First-principles data

1. amorphous CaMgSi2O6, one N2 molecule, at one cell's bottleneck, in a ring of 2 Ca, 1 Mg, 3 Si and 6 O atoms, centred 1.46 Å from the nearest atom of the undisturbed glass, closest contact N to O 2.38 Å: transition-state theory on r2SCAN+rVV10 (remark: not checked against measurements; a learned potential made the glass; bonds of the glass change; a lower path may be missing; uncertain by an order of magnitude or more; a real film may be far more permeable) log10 permeability coefficient (mol m⁻¹ s⁻¹ Pa⁻¹) for that cell at 25 °C, dilute gas -65.6, log10 permeability coefficient (mol m⁻¹ s⁻¹ Pa⁻¹) for that cell at 200 °C, dilute gas -47.1, log10 permeability coefficient (mol m⁻¹ s⁻¹ Pa⁻¹) for that cell at 400 °C, dilute gas -37.7, log10 permeability coefficient (mol m⁻¹ s⁻¹ Pa⁻¹) for that cell at 900 °C, dilute gas -28.0
2. Si52N56H16 model of Si-rich a-SiN:H with 13% hydrogen content, one NH3 molecule, at one cell's bottleneck, centred 1.57 Å from the nearest atom of the undisturbed glass, closest contact H to H 1.31 Å: transition-state theory on r2SCAN+rVV10 (remark: not checked against measurements; the glass is a bond-switching model; bonds of the glass change; for the intact gas, which may also react with the glass; the gas only turns or shifts at the saddle; a lower path may be missing; uncertain by an order of magnitude or more; a real film may be far more permeable) log10 permeability coefficient (mol m⁻¹ s⁻¹ Pa⁻¹) for that cell at 200 °C, dilute gas -51.8, log10 permeability coefficient (mol m⁻¹ s⁻¹ Pa⁻¹) for that cell at 400 °C, dilute gas -41.3
3. Sc2O3 (amorphous), one Kr atom: transition-state theory on r2SCAN+rVV10 (remark: not checked against measurements; a learned potential made the glass; uncertain by an order of magnitude or more; a real film may be far more permeable; in some cells a lower path may be missing, or counted from a lower form of the glass, or one of the path's saddles is unconfirmed, so the barrier may be too low) common logarithm of the infinite-dilution permeability in mol m⁻¹ s⁻¹ Pa⁻¹ at T = 25 °C (median of 5 supercells) -113.8, common logarithm of the infinite-dilution permeability in mol m⁻¹ s⁻¹ Pa⁻¹ at T = 200 °C (median of 5 supercells) -77.0, common logarithm of the infinite-dilution permeability in mol m⁻¹ s⁻¹ Pa⁻¹ at T = 400 °C (median of 5 supercells) -58.4
4. WO3 (amorphous), one N2 molecule, at one cell's bottleneck, centred 2.89 Å from the nearest atom of the undisturbed glass, closest contact N to O 3.00 Å: transition-state theory on r2SCAN+rVV10 (remark: not checked against measurements; a learned potential made the glass; its cells are open ones, with large voids; what the saddle joins is unconfirmed; a lower path may be missing; the top is approximate, as no saddle converged; uncertain by an order of magnitude or more; a real film may be far more permeable) log10 permeability coefficient (mol m⁻¹ s⁻¹ Pa⁻¹) for that cell at 25 °C, dilute gas -11.5, log10 permeability coefficient (mol m⁻¹ s⁻¹ Pa⁻¹) for that cell at 200 °C, dilute gas -12.1, log10 permeability coefficient (mol m⁻¹ s⁻¹ Pa⁻¹) for that cell at 400 °C, dilute gas -12.3
5. amorphous Ga2O3, one N2 molecule, at one cell's bottleneck, in a ring of 6 Ga and 6 O atoms, centred 1.78 Å from the nearest atom of the undisturbed glass, closest contact N to O 2.30 Å: transition-state theory on r2SCAN+rVV10 (remark: not checked against measurements; a learned potential made the glass; bonds of the glass change; for the intact gas, which may also react with the glass; one of the path's saddles is unconfirmed, so the barrier may be too low; a lower path may be missing; uncertain by an order of magnitude or more; a real film may be far more permeable) log10 permeability coefficient (mol m⁻¹ s⁻¹ Pa⁻¹) for that cell at 25 °C, dilute gas -84.6, log10 permeability coefficient (mol m⁻¹ s⁻¹ Pa⁻¹) for that cell at 200 °C, dilute gas -59.0, log10 permeability coefficient (mol m⁻¹ s⁻¹ Pa⁻¹) for that cell at 400 °C, dilute gas -46.1
6. GeO2 (amorphous), one H2O molecule, at one cell's bottleneck, centred 2.72 Å from the nearest atom of the undisturbed glass, closest contact H to O 1.99 Å: transition-state theory on r2SCAN+rVV10 (remark: not checked against measurements; a learned potential made the glass; may hold only below about 10^-1 Pa; what the saddle joins is unconfirmed; one of the path's saddles is unconfirmed, so the barrier may be too low; a lower path may be missing; uncertain by an order of magnitude or more; a real film may be far more permeable) log10 permeability coefficient (mol m⁻¹ s⁻¹ Pa⁻¹) for that cell at 25 °C, dilute gas -10.7
7. amorphous As2Se3, one HF molecule: transition-state theory on r2SCAN on r2SCAN+rVV10 geometries (remark: not checked against measurements; a learned potential made the glass; may hold only below about 10^3 Pa; uncertain by an order of magnitude or more; a real film may be far more permeable; in some cells a lower path may be missing, or the gas only turns or shifts at the saddle) common logarithm of the infinite-dilution permeability in mol m⁻¹ s⁻¹ Pa⁻¹ at T = 25 °C (median of 5 supercells) -21.4
8. TiSi2O6 (amorphous), one triplet O2 molecule: transition-state theory on PBE0-D3(BJ) on r2SCAN+rVV10 geometries (remark: not checked against measurements; a learned potential made the glass; the search can miss sites where the gas takes an electron or reacts; uncertain by an order of magnitude or more; a real film may be far more permeable) common logarithm of the infinite-dilution permeability in mol m⁻¹ s⁻¹ Pa⁻¹ at T = 25 °C (median of 5 supercells) -31.7, common logarithm of the infinite-dilution permeability in mol m⁻¹ s⁻¹ Pa⁻¹ at T = 200 °C (median of 5 supercells) -25.7, common logarithm of the infinite-dilution permeability in mol m⁻¹ s⁻¹ Pa⁻¹ at T = 400 °C (median of 5 supercells) -22.6, common logarithm of the infinite-dilution permeability in mol m⁻¹ s⁻¹ Pa⁻¹ at T = 900 °C (median of 5 supercells) -19.2
9. GeSe2 (amorphous), one He atom: transition-state theory on r2SCAN on r2SCAN+rVV10 geometries (remark: not checked against measurements; a learned potential made the glass; uncertain by an order of magnitude or more; a real film may be far more permeable) common logarithm of the infinite-dilution permeability in mol m⁻¹ s⁻¹ Pa⁻¹ at T = 25 °C (median of 5 supercells) -18.9, common logarithm of the infinite-dilution permeability in mol m⁻¹ s⁻¹ Pa⁻¹ at T = 200 °C (median of 5 supercells) -16.8, common logarithm of the infinite-dilution permeability in mol m⁻¹ s⁻¹ Pa⁻¹ at T = 400 °C (median of 5 supercells) -15.7
10. amorphous SiO2 with one OH group to six Si (modelled as Si36O75H6), one Cl2 molecule: transition-state theory on rev-vdW-DF2 on r2SCAN+rVV10 geometries (remark: not checked against measurements; the glass is a bond-switching model; uncertain by an order of magnitude or more; a real film may be far more permeable; in some cells a lower path may be missing, or counted from a lower form of the glass) common logarithm of the infinite-dilution permeability in mol m⁻¹ s⁻¹ Pa⁻¹ at T = 200 °C (median of 5 supercells) -30.4, common logarithm of the infinite-dilution permeability in mol m⁻¹ s⁻¹ Pa⁻¹ at T = 400 °C (median of 5 supercells) -25.9
11. amorphous Na2Si2O5, one H2O molecule, at one cell's bottleneck, in a ring of 4 Na, 2 Si and 6 O atoms, centred 1.94 Å from the nearest atom of the undisturbed glass, closest contact H to O 1.48 Å: transition-state theory on r2SCAN+rVV10 (remark: not checked against measurements; a learned potential made the glass; bonds of the glass change; may hold only below about 10^-8 Pa; for the intact gas, which may also react with the glass; one of the path's saddles is unconfirmed, so the barrier may be too low; a lower path may be missing; uncertain by an order of magnitude or more; a real film may be far more permeable) log10 permeability coefficient (mol m⁻¹ s⁻¹ Pa⁻¹) for that cell at 25 °C, dilute gas -20.0
12. amorphous Si30B8O72 (borosilicate glass, 4 B : 15 Si), one NH3 molecule, at one cell's bottleneck, in a ring of 8 Si, 2 B and 10 O atoms, centred 2.02 Å from the nearest atom of the undisturbed glass, closest contact H to O 2.28 Å: transition-state theory on r2SCAN+rVV10 (remark: not checked against measurements; the glass is a bond-switching model; uncertain by an order of magnitude or more; a real film may be far more permeable) log10 permeability coefficient (mol m⁻¹ s⁻¹ Pa⁻¹) for that cell at 200 °C, dilute gas -14.9, log10 permeability coefficient (mol m⁻¹ s⁻¹ Pa⁻¹) for that cell at 400 °C, dilute gas -14.8, log10 permeability coefficient (mol m⁻¹ s⁻¹ Pa⁻¹) for that cell at 900 °C, dilute gas -14.6
13. MgAl2O4 (amorphous), one N2 molecule: transition-state theory on r2SCAN on r2SCAN+rVV10 geometries (remark: not checked against measurements; a learned potential made the glass; uncertain by an order of magnitude or more; a real film may be far more permeable; in some cells a lower path may be missing, or what the saddle joins is unconfirmed, or the top is approximate, as no saddle converged, or the gas is partly an ion, which semilocal DFT favours) common logarithm of the infinite-dilution permeability in mol m⁻¹ s⁻¹ Pa⁻¹ at T = 25 °C (median of 5 supercells) -85.6, common logarithm of the infinite-dilution permeability in mol m⁻¹ s⁻¹ Pa⁻¹ at T = 200 °C (median of 5 supercells) -59.6, common logarithm of the infinite-dilution permeability in mol m⁻¹ s⁻¹ Pa⁻¹ at T = 400 °C (median of 5 supercells) -46.4
14. amorphous HfAl2O5, one triplet O2 molecule, at one cell's bottleneck, in a ring of 6 Al, 1 Hf and 7 O atoms, centred 1.85 Å from the nearest atom of the undisturbed glass, closest contact O to O 2.13 Å: transition-state theory on r2SCAN+rVV10 (remark: not checked against measurements; a learned potential made the glass; bonds of the glass change; the search can miss sites where the gas takes an electron or reacts; for the intact gas, which may also react with the glass; the gas is partly an ion, which semilocal DFT favours; some of the gas's spin passes to the glass; one of the path's saddles is unconfirmed, so the barrier may be too low; a lower path may be missing; uncertain by an order of magnitude or more; a real film may be far more permeable) log10 permeability coefficient (mol m⁻¹ s⁻¹ Pa⁻¹) for that cell at 25 °C, dilute gas -94.8, log10 permeability coefficient (mol m⁻¹ s⁻¹ Pa⁻¹) for that cell at 200 °C, dilute gas -65.5, log10 permeability coefficient (mol m⁻¹ s⁻¹ Pa⁻¹) for that cell at 400 °C, dilute gas -50.6
15. Zr2Al2O7 (amorphous), one N2 molecule, at one cell's bottleneck, centred 1.51 Å from the nearest atom of the undisturbed glass, closest contact N to O 2.17 Å: transition-state theory on r2SCAN+rVV10 (remark: not checked against measurements; a learned potential made the glass; bonds of the glass change; for the intact gas, which may also react with the glass; the gas is partly an ion, which semilocal DFT favours; a lower path may be missing; uncertain by an order of magnitude or more; a real film may be far more permeable) log10 permeability coefficient (mol m⁻¹ s⁻¹ Pa⁻¹) for that cell at 25 °C, dilute gas -113.9, log10 permeability coefficient (mol m⁻¹ s⁻¹ Pa⁻¹) for that cell at 200 °C, dilute gas -77.7, log10 permeability coefficient (mol m⁻¹ s⁻¹ Pa⁻¹) for that cell at 400 °C, dilute gas -59.4
16. amorphous Ta2O5, one Kr atom: transition-state theory on r2SCAN+rVV10 (remark: not checked against measurements; a learned potential made the glass; uncertain by an order of magnitude or more; a real film may be far more permeable; in some cells one of the path's saddles is unconfirmed, so the barrier may be too low, or the energy may include a settling of the glass) common logarithm of the infinite-dilution permeability in mol m⁻¹ s⁻¹ Pa⁻¹ at T = 25 °C (median of 5 supercells) -77.4, common logarithm of the infinite-dilution permeability in mol m⁻¹ s⁻¹ Pa⁻¹ at T = 200 °C (median of 5 supercells) -54.2, common logarithm of the infinite-dilution permeability in mol m⁻¹ s⁻¹ Pa⁻¹ at T = 400 °C (median of 5 supercells) -42.4